DFT results

Cs2SiI6 in #225; r2SCAN+rVV10; net magnetization 0.00 μB per atom
cubic elpasolite Cs2LiLaBr6; r2SCAN+rVV10; net magnetization 0.00 μB per atom
CaBeSi in #129; r²SCAN; net magnetization 0.00 μB per atom
HfNb6Pt in #99; r²SCAN; net magnetization 0.00 μB per atom
Rb2LiSeI in #129; r²SCAN; net magnetization 0.00 μB per atom
In2Al2Si3O10 in Fdd2; r²SCAN; net magnetization 0.00 μB per atom
YHCl in #166; r2SCAN+rVV10; net magnetization 0.00 μB per atom
AlGeSe in #166; r2SCAN+rVV10; net magnetization 0.00 μB per atom
EuGe2-type BaSi2; r²SCAN; net magnetization 0.00 μB per atom
Ta2B3Se in #164; PBE; net magnetization 0.00 μB per atom
BaNi2Sb2 in I4/mmm; PBEsol; net magnetization 0.00 μB per atom
LiY3SiS7 in #173; r²SCAN; net magnetization 0.00 μB per atom
K4Ge2SiTe6 in P-1; r²SCAN; net magnetization 0.00 μB per atom
BiVS2 in #194; r²SCAN; net magnetization 0.00 μB per atom
Ra2AgBi in #225; r²SCAN; net magnetization 0.00 μB per atom
LaNiAsH2 in #187; r²SCAN; net magnetization 0.00 μB per atom
LaBeSi in #187; LDA; net magnetization 0.00 μB per atom
CaGaAsF in #166; r²SCAN; net magnetization 0.00 μB per atom
RaAgAu in #187; r²SCAN; net magnetization 0.00 μB per atom
Li5Tl2 in #166; PBEsol; net magnetization 0.00 μB per atom
CuTlInGa3 in #129; r²SCAN; net magnetization 0.00 μB per atom
Y5InGe2 in #63; r²SCAN; net magnetization 0.00 μB per atom
Ba2CaI3Cl3 in #157; r2SCAN+rVV10; net magnetization 0.00 μB per atom
NbAs7O13 in #160; r2SCAN+D4; net magnetization 0.00 μB per atom
TiSe3 in #59; r²SCAN; net magnetization 0.00 μB per atom
NaW2O6 in #83; r²SCAN; net magnetization 0.00 μB per atom
Bi3O2SBr3 in #99; r2SCAN+rVV10; net magnetization 0.00 μB per atom
Si35BC35N in P31m; r²SCAN; net magnetization 0.00 μB per atom
LuGeTe4 in #63; r2SCAN+D4; net magnetization 0.00 μB per atom
Na5LiAl2F12 in R3; r²SCAN; net magnetization 0.00 μB per atom
MoPoTe2 in #25; r2SCAN+rVV10; net magnetization 0.00 μB per atom
BiCl2F in #62; r2SCAN+rVV10; net magnetization 0.00 μB per atom